Simulation summary

* 4H-SiC, substitutional Cl impurity at the C site neighboring a substitutional P impurity at the Si site, polytype 4H, total charge Q = +2, local symmetry Cs: RPBE at r2SCAN's lattice mean distance from P to 3 C neighbours (for the defect's P) 1.807 Å